Simulation summary

## PdRb2Br2ClI (Amm2, no. 38)
HSE results
density: 3.600 g/cm³
average nearest-neighbor distance ⟨dNN⟩: 2.724 angstrom
lattice constant a: 4.617 angstrom
b-axis lattice constant: 11.09 angstrom
lattice parameter c: 10.80 angstrom
mean Cl NN distance: 2.363 angstrom